Computed values

[HSE06] TiGeO4 in Cmmm: theoretical energy band gap = 2.94 eV